Al5Fe6Mn (space group Cmmm, orthorhombic), -2% biaxial strain in the (001) plane by PBEsol+DMFT => maximum long-time d-shell magnetic moment in the paramagnetic phase 2.183 μB, instantaneous d-shell moment (maximum over sites) 2.706 μB
SnNiPd (space group P4/nmm, tetragonal) by PBEsol+DMFT => maximum long-time d-shell magnetic moment in the paramagnetic phase 0.014 μB, instantaneous d-shell moment (maximum over sites) 0.957 μB, quasiparticle mass enhancement 1.150
Pt6Ti2B (space group Fm-3m, cubic) by PBEsol+DMFT => maximum long-time d-shell magnetic moment in the paramagnetic phase 0.639 μB, instantaneous d-shell moment (maximum over sites) 1.658 μB, quasiparticle mass enhancement 1.283
NiPd2Fe4Mn (space group P4/mmm, tetragonal) by PBEsol+DMFT => maximum long-time d-shell magnetic moment in the paramagnetic phase 3.379 μB, instantaneous d-shell moment (maximum over sites) 3.592 μB